DFT results

Calculations on Ir on Ga's site in beta-Ga2O3 in C2/m (charge +2, spin 1, on the Ga site with 6 O at a mean 2.00 Å, about Cs symmetry, nucleus: O with 1 Ir at 1.93 Å and 3 Ga at 1.94 to 2.22 Å, 1.93 Å from the atom with the most spin) with HSE06 hybrid DFT yield a ¹⁷O hyperfine coupling (Axx + Ayy + Azz)/3 of -3.37 MHz, an anisotropic ¹⁷O hyperfine coupling constant b (A∥ = a + 2b) of 5.06 MHz, an eQV_zz/h at the ¹⁷O nucleus of -4.07 MHz, a quadrupolar asymmetry parameter ηQ of 0.62, a site spin magnetisation (Voronoi-cell integration) of 0.103 electrons and a spin-up minus spin-down s occupation in the atom's PAW sphere of 0.001 electrons.

Calculations on a vacancy–Na defect pair (V_{Mg}–Na_{Mg}) in MgO (charge +1, spin 2, about C2v symmetry, nucleus: O with 6 Mg at 2.07 to 2.14 Å, 2.81 Å from the atom with the most spin, mean of 2 alike) with PBEsol on HSE06 geometries yield a ¹⁷O hyperfine coupling (Axx + Ayy + Azz)/3 of -0.86 MHz, an anisotropic ¹⁷O hyperfine coupling constant b (A∥ = a + 2b) of -2.93 MHz, an eQV_zz/h at the ¹⁷O nucleus of -1.08 MHz and a site spin magnetisation (Voronoi-cell integration) of 0.076 electrons.

Calculations on a vacancy–La defect pair (V_{O}–La_{Zr}) in zircon (ZrSiO4) (charge 0, spin 1/2, about Cs symmetry, nucleus: O with 1 Si at 1.61 Å and 2 Zr at 2.15 to 2.31 Å, 1.61 Å from the atom with the most spin, mean of 2 alike) with PBEsol on HSE06 geometries (remark: this charge is never the stable one) yield a ¹⁷O hyperfine coupling (Axx + Ayy + Azz)/3 of -28.3 MHz, an anisotropic ¹⁷O hyperfine coupling constant b (A∥ = a + 2b) of -9.54 MHz, an eQV_zz/h at the ¹⁷O nucleus of -2.77 MHz and a site spin magnetisation (Voronoi-cell integration) of 0.059 electrons.

With DD-PBE0 on HSE06 geometries, we obtain for Ir on Hf's site in monoclinic HfO2 in P21/c (charge -2, spin 1/2, about C1 symmetry, nucleus: O with 3 Hf at 2.04 to 2.13 Å, 3.03 Å from the atom with the most spin) (remark: this charge is never the stable one) a ¹⁷O hyperfine coupling (Axx + Ayy + Azz)/3 of -5.13 MHz, an anisotropic ¹⁷O hyperfine coupling constant b (A∥ = a + 2b) of -1.31 MHz and a site spin magnetisation (Voronoi-cell integration) of 0.009 electrons.

With PBEsol on HSE06 geometries, we obtain for interstitial O next to interstitial O in cubic Y2O3 in Ia-3 (charge +1, spin 1/2, about C1 symmetry, nucleus: O with 4 Y at 2.27 to 2.32 Å, 2.68 Å from the atom with the most spin) a ¹⁷O hyperfine coupling (Axx + Ayy + Azz)/3 of -3.00 MHz, an anisotropic ¹⁷O hyperfine coupling constant b (A∥ = a + 2b) of -8.60 MHz, an eQV_zz/h at the ¹⁷O nucleus of -0.91 MHz and a site spin magnetisation (Voronoi-cell integration) of 0.055 electrons.

With PBEsol on HSE06 geometries, we obtain for an Y–P defect pair (Y_{Hf}–P_{Si}) in HfSiO4 in #141 (charge +1, spin 1/2, about Cs symmetry, nucleus: O with 1 Si at 1.69 Å, 1 Hf at 2.25 Å and 1 Y at 2.48 Å, with the most spin) a ¹⁷O hyperfine coupling (Axx + Ayy + Azz)/3 of -12.4 MHz, an anisotropic ¹⁷O hyperfine coupling constant b (A∥ = a + 2b) of -47.9 MHz, an eQV_zz/h at the ¹⁷O nucleus of -3.67 MHz and a site spin magnetisation (Voronoi-cell integration) of 0.326 electrons.

Calculations on a vacancy–N defect pair (V_{O}–N_{O}) in theta-Al2O3 (charge 0, spin 1/2, on the O site with 3 Al at a mean 1.83 Å and the O site with 4 Al at a mean 1.93 Å, about Cs symmetry, nucleus: O with 3 Al at 1.76 to 1.89 Å, 3.43 Å from the atom with the most spin, mean of 2 alike) with PBEsol on HSE06 geometries (remark: this charge is never the stable one) yield a ¹⁷O hyperfine coupling (Axx + Ayy + Azz)/3 of -11.3 MHz, an anisotropic ¹⁷O hyperfine coupling constant b (A∥ = a + 2b) of -1.98 MHz, an eQV_zz/h at the ¹⁷O nucleus of 3.33 MHz and a site spin magnetisation (Voronoi-cell integration) of 0.019 electrons.

With HSE06 hybrid DFT, we obtain for a H–Ga defect pair (H_{i}–Ga_{Hf}) in HfZrO4 in #7 (polar orthorhombic phase, Hf and Zr in alternate (001) planes, charge -1, spin 1/2, about C1 symmetry, nucleus: O with 1 Hf at 1.98 Å and 1 Zr at 2.04 Å, 2.47 Å from the atom with the most spin) (remark: this charge is never the stable one) a ¹⁷O hyperfine coupling (Axx + Ayy + Azz)/3 of -44.5 MHz, an anisotropic ¹⁷O hyperfine coupling constant b (A∥ = a + 2b) of -5.41 MHz, an eQV_zz/h at the ¹⁷O nucleus of 1.29 MHz, a quadrupolar asymmetry parameter ηQ of 0.84, a site spin magnetisation (Voronoi-cell integration) of 0.043 electrons and a spin-up minus spin-down s occupation in the atom's PAW sphere of 0.005 electrons.

With HSE06 hybrid DFT, we obtain for a N–As defect pair (N_{O}–As_{Ge}) in rutile GeO2 (charge +1, spin 1/2, about Cs symmetry, nucleus: O with 3 Ge at 1.87 to 1.92 Å, 2.68 Å from the atom with the most spin, mean of 2 alike) a ¹⁷O hyperfine coupling (Axx + Ayy + Azz)/3 of -1.58 MHz, an anisotropic ¹⁷O hyperfine coupling constant b (A∥ = a + 2b) of -2.51 MHz, an eQV_zz/h at the ¹⁷O nucleus of 7.77 MHz, a quadrupolar asymmetry parameter ηQ of 0.09, a site spin magnetisation (Voronoi-cell integration) of 0.011 electrons and a net p-electron spin within the atom's projector augmented-wave sphere of 0.010 electrons.

With DD-PBE0 on HSE06 geometries, we obtain for a vacancy–Ag defect pair (V_{Zn}–Ag_{Zn}) in ZnO (charge +1, spin 1, about C1 symmetry, nucleus: O with 3 Zn at 1.97 to 1.99 Å and 1 Ag at 2.25 Å, 6.25 Å from the atom with the most spin) (remark: the ground state is unsure) a ¹⁷O hyperfine coupling (Axx + Ayy + Azz)/3 of 16.5 MHz, an anisotropic ¹⁷O hyperfine coupling constant b (A∥ = a + 2b) of 12.3 MHz, an eQV_zz/h at the ¹⁷O nucleus of -3.89 MHz and a site spin magnetisation (Voronoi-cell integration) of -0.149 electrons.

With HSE06 hybrid DFT, we obtain for a N–N defect pair (N_{O}–N_{O}) in monoclinic ZrO2 in #14 (charge +3, spin 1/2, on the O site with 3 Zr at a mean 2.09 Å and the O site with 3 Zr at a mean 2.09 Å, about C1 symmetry, nucleus: O with 4 Zr at 2.15 to 2.26 Å, 2.63 Å from the atom with the most spin) a ¹⁷O hyperfine coupling (Axx + Ayy + Azz)/3 of -2.61 MHz, an anisotropic ¹⁷O hyperfine coupling constant b (A∥ = a + 2b) of -1.21 MHz, an eQV_zz/h at the ¹⁷O nucleus of -0.91 MHz, a quadrupolar asymmetry parameter ηQ of 0.10, a site spin magnetisation (Voronoi-cell integration) of 0.009 electrons and a net p-electron spin within the atom's projector augmented-wave sphere of 0.004 electrons.

With PBEsol on HSE06 geometries, we obtain for a Hf–Hf defect pair (Hf_{Si}–Hf_{Si}) in quartz (SiO2) in #154 (charge -1, spin 1/2, about C1 symmetry, nucleus: O with 2 Si at 1.61 to 1.62 Å, 3.57 Å from the atom with the most spin) a ¹⁷O hyperfine coupling (Axx + Ayy + Azz)/3 of -21.0 MHz, an anisotropic ¹⁷O hyperfine coupling constant b (A∥ = a + 2b) of -1.06 MHz, an eQV_zz/h at the ¹⁷O nucleus of -4.98 MHz and a site spin magnetisation (Voronoi-cell integration) of 0.033 electrons.

Calculations on Hf on La's site next to Y on La's site in hexagonal La2O3 in P-3m1 (charge 0, spin 1/2, about C1 symmetry, nucleus: O with 1 Y at 2.23 Å and 3 La at 2.34 to 2.59 Å, part of the defect, 4.9 Å from the atom with the most spin) with PBEsol on HSE06 geometries yield a ¹⁷O hyperfine coupling (Axx + Ayy + Azz)/3 of -2.07 MHz, an anisotropic ¹⁷O hyperfine coupling constant b (A∥ = a + 2b) of -0.14 MHz and a site spin magnetisation (Voronoi-cell integration) of 0.003 electrons.

Calculations on a vacancy–Mg defect pair (V_{O}–Mg_{Ti}) in tetragonal SrTiO3 (charge +1, spin 1/2, on the O site with 4 Sr and 2 Ti at a mean 2.49 Å, about C1 symmetry, nucleus: O with 2 Ti at 1.95 to 2.23 Å and 3 Sr at 2.63 to 2.89 Å, with the most spin, mean of 2 alike) with r²SCAN on HSE06 geometries (remark: this charge is never the stable one; some of the distortion may be the host's own; in a test radical the isotropic part was over 25% off the all-electron value) yield a ¹⁷O hyperfine coupling (Axx + Ayy + Azz)/3 of -63.4 MHz and an anisotropic ¹⁷O hyperfine coupling constant b (A∥ = a + 2b) of -66.7 MHz.